DFT results

crystal, symmetry, case, theory, remark, energy of formation [eV]
Hg3Zn2CdS3Se3, "P31m, trigonal", "neutral mercury-on-selenium antisite (HgSe), 36-atom cell, from the pure elements", RPBE, doubtful: it includes the strain energy of another functional's geometry, 2.87
cadmium zinc oxide (CdZn2O3), "Cmc21, orthorhombic", "neutral missing oxygen atom (VO) (site 2 of 3), 24-atom cell, from the pure elements", r2SCAN+D4, doubtful: it includes the strain energy of another functional's geometry, 3.42